- Si–N bond scission by aqueous HF/H3PO4 in the SiN_x model cluster Si(NH2)F2-N(SiH3)2, 3 extra explicit H2O, [preassociated etchant] = 1 M, associative mechanism: B3LYP-D4/C-PCM (remark: this method missed its lab check; another of the molecules may react from a side branch more easily; rough, as its top isn't a saddle; ωB97M-V's Si-N barriers are far below those from measured etch rates) free energy rise between the two structures that determine the ωB97M-V barrier (25 °C) 18.2 kJ/mol